SevenNet-0 (machine-learned potential) predicts that Ti2FeSn3 (Cmmm) (remark: not the ground state) has a heat of formation of -0.26 eV per atom.

PBEsol+D3 predicts that Mg2Ge2P3Sb (C2) (remark: doubtful: it includes the strain energy of another functional's geometry) has a heat of formation of -0.21 eV per atom.

r2SCAN+SOC predicts that Y4HfZrN6 (C2/m) has a heat of formation of -1.97 eV per atom.

DFT-PBEsol predicts that AgGa4AlTe8 (P-42m) has a heat of formation of -0.27 eV per atom.

DFT-r2SCAN gives Ba2Zn (I4/mmm) a heat of formation of -0.15 eV per atom.

LAK predicts that Zr4Ga2CN (P-3m1) (remark: doubtful: it includes the strain energy of another functional's geometry) has a heat of formation of -1.00 eV per atom.

WC predicts that Ti3NbC3N (Amm2) (remark: doubtful: it includes the strain energy of another functional's geometry) has a heat of formation of -1.22 eV per atom.

r2SCAN+SOC predicts that CuCdAlS3 (Cm) has a heat of formation of -0.91 eV per atom.

SevenNet-l3i5 (machine-learned potential) gives Nb2CuSn (P4/mmm) a heat of formation of -0.07 eV per atom.

DFT-HSE06 predicts that LaHgHfAs3 (P21/m) has a heat of formation of -0.93 eV per atom.

revTPSS gives Zr2TiHfO8 (Imm2) (remark: doubtful: it includes the strain energy of another functional's geometry) a heat of formation of -3.31 eV per atom.

MS0 predicts that Zr2AuB2 (Cmmm) (remark: doubtful: it includes the strain energy of another functional's geometry) has a heat of formation of -0.80 eV per atom.

RPA@PBEsol predicts that CoNi7 (Fm-3m) (remark: doubtful: it includes the strain energy of another functional's geometry) has a heat of formation of 0.02 eV per atom.

DFT-PBEsol predicts that SrAl2Bi2 (P63/mmc) has a heat of formation of -0.25 eV per atom.

DFT (LDA) predicts that Hg4SSeTe2 (R3m) has a heat of formation of -0.13 eV per atom.

DFT-r2SCAN predicts that Sr3Ag2Sn2P4 (P-3m1) has a heat of formation of -0.57 eV per atom.